DFT results

Task: estimate the optB88-vdW//rev-vdW-DF2 result for the reaction Ir(hfac)(CO)2* → Ir(CO)2* + hfac* on Ir(111) precovered with 4.3 C2H5 per nm² (1.61 nm² cell, hfac: hexafluoroacetylacetonate) (remark: the same calculation in rev-vdW-DF2 missed its lab check on clean surfaces' barriers; the barrier may be too high, as the path starts above the reactants' lowest state; the clean surface's value is doubtful).
Answer: change in transition-state energy from the clean surface, with both energies relative to the gas 2.23 eV

Q: What does r2SCAN+rVV10//rev-vdW-DF2 give for the reaction Rh(CH2CHCHCH2)(Cp)* + O* → Rh(CH2CHCHCH)(Cp)* + OH* on Rh(111) precovered with 10.2 O per nm² (1.57 nm² cell) (remark: the same calculation in rev-vdW-DF2 missed its lab check on clean surfaces' barriers; only an estimate, as no saddle converged; the slab's lower magnetic state isn't used; the clean surface's cell may differ in width; it binds differently on the clean surface)?
A: The change in transition-state energy from the clean surface, with both energies relative to the gas is 2.40 eV.

Q: What does optB88-vdW//rev-vdW-DF2 give for the HCHO* → CH2* + O* step on ruthenium(0001) carrying 1.9 preadsorbed 1,3-cyclohexadiene (chd) molecules per nm² (1.59 nm² cell, chd: 1,3-cyclohexadiene) (remark: the same calculation in rev-vdW-DF2 missed its lab check on clean surfaces' barriers; the clean surface's cell may differ in width)?
A: The change in transition-state energy from the clean surface, with both energies relative to the gas is 0.03 eV.

Q: What does rev-vdW-DF2 give for MoF5* dissociation into MoF4* and F* on the Si-terminated (112) surface of tetragonal MoSi2 with 5.6 preadsorbed I atoms per nm² (1.24 nm² cell) (remark: this method missed its lab check on clean surfaces' barriers; the surface itself rearranges; the layer rearranges into a higher form than its reference, and a lower one may exist; the search may have missed a lower arrangement of the layer; it binds differently on the clean surface; further bonds break past the saddle)?
A: The change in transition-state energy from the clean surface, with both energies relative to the gas is 2.11 eV.

Q: What does optB88-vdW//rev-vdW-DF2 give for AlH3(N(CH3)3)(a) → AlH3(a) + N(CH3)3(a) over Mo (110) at an Al precoverage of 14.3 per nm² (1.12 nm² cell) (remark: the same calculation in rev-vdW-DF2 missed its lab check on clean surfaces' barriers; the clean surface was searched harder than the layer)?
A: The change in transition-state energy from the clean surface, with both energies relative to the gas is 1.02 eV.

Task: estimate the optB88-vdW//rev-vdW-DF2 result for the reaction Ni(CH2CHCH2)(Cp)* → Ni(Cp)* + CH2CHCH2* on Al/Ni-terminated NiAl(110) precovered with 4.3 C2H5 per nm² (0.94 nm² cell) (remark: the same calculation in rev-vdW-DF2 missed its lab check on clean surfaces' barriers; the layer rearranges into a higher form than its reference, and a lower one may exist; DFT didn't follow the whole path; the clean surface's value is doubtful; it binds differently on the clean surface).
Answer: change in transition-state energy from the clean surface, with both energies relative to the gas 0.82 eV

Q: What does optB88-vdW//rev-vdW-DF2 give for dissociation of adsorbed TaBr5 into TaBr4* and Br* on Al-terminated Al3Ta(110) bearing 3.6 CH3CH(CH2)CH3 per nm² (1.4 nm² cell) (remark: the same calculation in rev-vdW-DF2 missed its lab check on clean surfaces' barriers; the layer rearranges into a higher form than its reference, and a lower one may exist; it binds differently on the clean surface)?
A: The change in transition-state energy from the clean surface, with both energies relative to the gas is 1.96 eV.

Task: estimate the r2SCAN+rVV10//rev-vdW-DF2 result for the reaction Co(tmeda)Cl2* → CoCl2* + tmeda* on Si-terminated CoSi2(111) precovered with 2.7 N(CH3)2 per nm² (1.49 nm² cell, tmeda: tetramethylethylenediamine) (remark: the same calculation in rev-vdW-DF2 missed its lab check on clean surfaces' barriers; the clean surface was searched harder than the layer; DFT didn't follow the whole path; it binds differently on the clean surface; further bonds break past the saddle).
Answer: change in transition-state energy from the clean surface, with both energies relative to the gas 1.20 eV

Task: estimate the rev-vdW-DF2 result for the reaction Ni(CH2CHCH2)2* → Ni(CH2CHCH2)* + CH2CHCH2* on Ni-terminated δ-Ni2Si(100) (axes b < a < c) precovered with 4.8 I per nm² (1.05 nm² cell) (remark: this method missed its lab check on clean surfaces' barriers; the layer rearranges into a higher form than its reference, and a lower one may exist; it binds differently on the clean surface).
Answer: change in transition-state energy from the clean surface, with both energies relative to the gas 1.95 eV

Q: What does rev-vdW-DF2 give for the reaction RhCl(CO)2* → RhCl(CO)* + CO* on Si-terminated MnP-type RhSi(011) (axes b < a < c) precovered with 7.6 I per nm² (1.58 nm² cell) (remark: this method missed its lab check on clean surfaces' barriers; the layer rearranges into a higher form than its reference, and a lower one may exist; it binds differently on the clean surface)?
A: The change in transition-state energy from the clean surface, with both energies relative to the gas is 2.79 eV.

Task: estimate the optB88-vdW//rev-vdW-DF2 result for Si2H6* dissociation into SiH3SiH2* and H* on the Si-terminated (112) surface of tetragonal WSi2 with 12.9 preadsorbed O atoms per nm² (1.24 nm² cell) (remark: the same calculation in rev-vdW-DF2 missed its lab check on clean surfaces' barriers; the surface itself rearranges; may include a further rebuilding of the surface; it binds differently on the clean surface).
Answer: change in transition-state energy from the clean surface, with both energies relative to the gas 0.74 eV

Q: What does optB88-vdW//rev-vdW-DF2 give for the dissociation of Si3H8* into SiH3SiHSiH3* and H* on the Si-terminated Mo3Si(110) surface precovered with 8.9 Si atoms/nm² (1.35 nm² cell) (remark: the same calculation in rev-vdW-DF2 missed its lab check on clean surfaces' barriers; the barrier may be too low, as DFT didn't follow the whole path; it binds differently on the clean surface)?
A: The change in transition-state energy from the clean surface, with both energies relative to the gas is 1.20 eV.

Task: estimate the optB88-vdW//rev-vdW-DF2 result for Br transfer from adsorbed TiBr4 to the surface, leaving adsorbed TiBr3, on Si-terminated C54-TiSi2(111) already bearing 8.8 CH3 per square nanometer (1.36 nm² cell) (remark: the same calculation in rev-vdW-DF2 missed its lab check on clean surfaces' barriers; the surface itself rearranges; the layer rearranges into a higher form than its reference, and a lower one may exist; may include a further rebuilding of the surface; it binds differently on the clean surface).
Answer: change in transition-state energy from the clean surface, with both energies relative to the gas 1.63 eV

Q: What does rev-vdW-DF2 give for the elementary step AlH(CH3)2* → AlH(CH3)* + CH3* on Al3Sc(111) (Al/Sc termination) precovered with 2.5 acetylacetonate per nm² (2.03 nm² cell, acac: acetylacetonate) (remark: this method missed its lab check on clean surfaces' barriers; the clean surface's cell may differ in width)?
A: The change in transition-state energy from the clean surface, with both energies relative to the gas is 0.16 eV.

Task: estimate the optB88-vdW//rev-vdW-DF2 result for the reaction SiH3N(CH3)2* → SiH2N(CH3)2* + H* on Ni/Si-terminated NiSi(111) precovered with 1.9 (EtCp) per nm² (1.54 nm² cell) (remark: the same calculation in rev-vdW-DF2 missed its lab check on clean surfaces' barriers; the saddle has no imaginary mode on a rigid slab; the saddle is mainly another motion than the bond's breaking; the clean surface's cell may differ in width; the clean surface's value is doubtful).
Answer: change in transition-state energy from the clean surface, with both energies relative to the gas 0.41 eV

Task: estimate the RPBE//rev-vdW-DF2 result for the decomposition of SiHCl3* to SiCl3* + H* over silicon-terminated NbSi2(10-12) with preadsorbed chlorine (9.1 atoms/nm²) (1.53 nm² cell) (remark: the layer has a lower arrangement that the search missed; the surface itself rearranges; counts from the reactant's rearranged layer; the top may be too high, as its layer is in a higher form than the reactant's; the search may have missed a lower arrangement of the layer; may include a further rebuilding of the surface; the clean surface's value is doubtful).
Answer: change in transition-state energy from the clean surface, with both energies relative to the gas 2.45 eV

Q: What does rev-vdW-DF2 give for the dissociation of Ti(CH3)Cl3* into Ti(CH2)Cl3* and H* on the Al-terminated Al3Ti(110) surface precovered with 17.1 Al atoms/nm² (1.4 nm² cell) (remark: this method missed its lab check on clean surfaces' barriers; the clean surface was searched harder than the layer; DFT didn't follow the whole path)?
A: The change in transition-state energy from the clean surface, with both energies relative to the gas is 0.76 eV.

Task: estimate the r2SCAN+rVV10//rev-vdW-DF2 result for SiCl4* → SiCl3* + Cl* on CoSi(100) (Co/Si-terminated) with 0.6 nm⁻² of preadsorbed 1,4-diisopropyl-1,4-diazabutadiene (1.56 nm² cell, iPr-dad: 1,4-diisopropyl-1,4-diazabutadiene) (remark: the same calculation in rev-vdW-DF2 missed its lab check on clean surfaces' barriers; DFT didn't follow the whole path; the slab's lower magnetic state isn't used; the clean surface's cell may differ in width).
Answer: change in transition-state energy from the clean surface, with both energies relative to the gas -0.37 eV

Q: What does rev-vdW-DF2 give for the dissociation of SiI2* into SiI* and I* on the Si-terminated TaSi2(10-12) surface precovered with 15.7 Si atoms/nm² (1.53 nm² cell) (remark: this method missed its lab check on clean surfaces' barriers; the barrier may be too high, as the path starts above the reactants' lowest state; counts from the reactant's rearranged layer; the top may be too high, as its layer is in a higher form than the reactant's; the layer is metastable; the clean surface's value is doubtful)?
A: The change in transition-state energy from the clean surface, with both energies relative to the gas is 0.20 eV.

Q: What does optB88-vdW//rev-vdW-DF2 give for the reaction Ru(C6H6)(chd)* → Ru(cyclo[CCHCHCHCHCH])(chd)* + H* on Al-terminated RuAl(100) precovered with 16.1 H per nm² (1.61 nm² cell, chd: 1,3-cyclohexadiene) (remark: the same calculation in rev-vdW-DF2 missed its lab check on clean surfaces' barriers; the barrier may be too high, as the path starts above the reactants' lowest state; it binds differently on the clean surface)?
A: The change in transition-state energy from the clean surface, with both energies relative to the gas is -0.38 eV.

Task: estimate the r2SCAN+rVV10//rev-vdW-DF2 result for the reaction OH* → H* + O* on Ru/Si-terminated CsCl-type RuSi(110) precovered with 10.3 O per nm² (0.97 nm² cell) (remark: the same calculation in rev-vdW-DF2 missed its lab check on clean surfaces' barriers; the layer has a lower arrangement that the search missed; the surface itself rearranges; counts from the reactant's rearranged layer; may include a further rebuilding of the surface; the barrier may be too low, as DFT didn't follow the whole path).
Answer: change in transition-state energy from the clean surface, with both energies relative to the gas -0.68 eV